compound, symmetry, functional, ΔHf [eV/atom]
trigonal B3N2As, P3m1, MACE-MPA-0 (machine-learned potential), -0.22